compound, space group, system, theory, remark, result
intermetallic CoRuAg3Cu3, P2/m, -, vdW-DF2, -, density of states within about 0.4 eV of the Fermi level 0.675 states/eV per atom; spin polarisation near the Fermi level -29.56 %; largest spin moment on one atom 1.456 μB
face-centered cubic Pd, -, "zirconium on a lattice site, 1-in-27 replacement", MS-PBEl, -, density of states within about 0.4 eV of the Fermi level 1.402 states/eV per atom
intermetallic NbRu2Li, Fm-3m, -, revTPSS, -, density of states within about 0.4 eV of the Fermi level 0.803 states/eV per atom
intermetallic Au3Mg4, Fmmm, -, HSE06, -, density of states within about 0.4 eV of the Fermi level 0.278 states/eV per atom
intermetallic Nb3W3Mo, Cm, "neutral tungsten vacancy (site 1 of 3), supercell size: 28 atoms", PBEsol, -, density of states within about 0.4 eV of the Fermi level 0.694 states/eV per atom
CaRu2As2 (calcium ruthenium arsenide), I4/mmm, "tin on the arsenic site, 1-in-10 replacement", PBEsol, -, density of states within about 0.4 eV of the Fermi level 0.379 states/eV per atom
Sc4Ir2Au, R-3m, "Cd substituting for Au, 1 in 4", r²SCAN+SOC, -, density of states within about 0.4 eV of the Fermi level 0.530 states/eV per atom
PtNi3Si4, P21/m, "Zn substituting for Si (next to 6 Ni and 2 Si), 1 in 16", mBEEF, -, density of states within about 0.4 eV of the Fermi level 0.254 states/eV per atom
Hf2MoGa5, I4/mmm, "neutral Ga vacancy (next to 6 Ga, 4 Hf and 2 Mo), 32-atom cell", HSE06, -, density of states within about 0.4 eV of the Fermi level 0.379 states/eV per atom
Ca2Fe2Ge2N, C2/m, "oxygen on the nitrogen site, 1-in-4 replacement", BEEF-vdW, -, density of states within about 0.4 eV of the Fermi level 0.774 states/eV per atom; spin polarisation near the Fermi level -21.06 %; net spin moment of the cell 13 μB; largest spin moment on one atom 2.260 μB
intermetallic Ni2CuAl3, P21/m, "neutral copper vacancy, supercell size: 24 atoms", TM, -, density of states within about 0.4 eV of the Fermi level 0.324 states/eV per atom
Sc6PdSi2 (scandium palladium silicide), P31m, "germanium on the silicon site, 1-in-6 replacement", r²SCAN, "doubtful: the cells may differ in a second way, such as a distortion that only some of them made, so their differences needn't come from the stated change", density of states within about 0.4 eV of the Fermi level 1.099 states/eV per atom